First-principles data

formula; system; theory; remark; log10 of the desorption rate constant of the gaseous product in s⁻¹ at 250 °C
OH-terminated amorphous SiO2 (4.1 OH nm⁻²); "reaction [C2H3O2]* + Mo(PhEt)2 → [C2H3O2]Mo(PhEt)* + PhEt (Mo(PhEt)2 = bis(ethylbenzene)molybdenum) at a full inhibitor layer of acetic acid (bound by AcOH + OH* → C2H3O2* + H2O; 3.4 per nm²), 1.45 nm² cell, gas at 10 Pa"; transition-state theory on optB88-vdW//r²SCAN+rVV10; "not checked against measurements; one patch of a glass that a learned potential made; the separated products may be too high; the slab has a lower form; with estimated vibrations"; 12.8